Simulation summary

- (CH₃)₂NNH₂(ads) → N(CH₃)₂(ads) + NH₂(ads) on Cl-covered Ru(0001), initial Cl coverage 5.9 atoms nm⁻², slab area 1.02 × 10⁻¹⁴ cm² per cell: optB88-vdW//rev-vdW-DF2 (remark: the same calculation in rev-vdW-DF2 missed its lab check on clean surfaces' barriers; any barrier to entering the layer is left out) apparent activation barrier, referenced to the gas-phase reactant -0.97 eV
- reaction Ni(EtCp)* → Ni* + (EtCp)* on Ni/Si-terminated NiSi(010) (axes b < a < c): rev-vdW-DF2 length of the breaking Ni-C bond in the transition state 2.19 Å, magnitude of the TS imaginary frequency with the slab atoms held fixed 67 cm⁻¹, q_Bader(ads) at the TS -1.40 e, ZPE correction to the forward barrier -0.07 eV
- Cu(100) clean surface, reaction H2 → H* + H* (dissociative adsorption), slab model with a 1.01 nm² lateral cell: transition-state theory on r2SCAN+rVV10 (remark: this method missed its lab check on barriers) log10 of the gas-surface reaction rate in s⁻¹ per free site at a reactant gas pressure of 1 Torr and 100 °C 1.7, log10 of the gas-surface reaction rate in s⁻¹ per free site at a reactant gas pressure of 1 Torr and 200 °C 2.2, log10 of the gas-surface reaction rate in s⁻¹ per free site at a reactant gas pressure of 1 Torr and 300 °C 2.5, log10 of the gas-surface reaction rate in s⁻¹ per free site at a reactant gas pressure of 1 Torr and 400 °C 2.8
- acid hydrolysis of the Si–O bond in the SiO₂ cluster model SiF₃-OSiH₃ by aqueous H₃O⁺, etchant at 1 mol/L, no additional explicit waters, associative path: DLPNO-CCSD(T)/CBS//B3LYP-D4 plus ωB97M-V/SMD solvation (remark: this method missed its lab check; the change with temperature is unreliable; with so few waters the barrier may be far off) log₁₀(k_TST/s⁻¹) per bond (80 °C, [etchant] = 1 M) -5.2, log₁₀(k_TST/s⁻¹) per bond (160 °C, [etchant] = 1 M) -3.0